- In2F3 (space group C2/m): r2SCAN hole mass (harmonic mean over directions) 0.776 m_e